* Q³ α-cristobalite SiO2(101) surface (4.9 SiOH nm⁻²), loss peak (mostly the O-H stretch of hydrogen-bonded OH bonded to Si; the lower in wavenumber of 2 such) in the infrared difference spectrum (after less before, reacting groups only, field normal to the surface, 20 cm-1 line width) of the step Zr-O-H* + HfCl4 → Zr-O-HfCl3* + HCl (earlier: ZrCl4 binds at O-H and loses Cl as HCl, then H2O replaces the grafted group's Cl with OH, releasing HCl (three times)), 1.6 nm² cell: r²SCAN+rVV10 (remark: not checked against measurements; the product may have lower forms) equivalent single-line IR intensity of the bleach (peak-height basis, per cell) 95 km/mol